Simulation summary

We ran r2SCAN on Ge replacing Y paired with Ge replacing Y in cubic yttrium oxide [Ia-3] (lowest-energy configuration for each charge state) (remark: not checked against measurements) and found that its P_min (q = +2, EF at VBM), lowest principal value of the elastic dipole tensor Pij (P > 0 for expansion) is -24.5 eV, its middle of the three eigenvalues of the elastic dipole P, charge state q = +2, Fermi level pinned at the VBM, P > 0 for expansion is -20.3 eV and its P1 in the +2 charge state for EF = Ev (elastic dipole principal values ordered P1 ≥ P2 ≥ P3, positive for dilatation of the crystal) is -12.1 eV.
We ran r2SCAN ΔSCF on r2SCAN+rVV10 geometries on an O atom (in C5MoO5; bonded to C, and to Co of the surface; one of 2 alike) of the adsorbed product of the step Mo(CO)6 → Mo(CO)5* + CO* on bare (0001)-oriented cobalt surface (surface coverage 1.19 nm⁻²) (remark: its lab check passed, but had no case like this; the product may have lower forms) and found that its EB(O 1s) (EF = 0, calibrated to one experimental line) is 530.94 eV.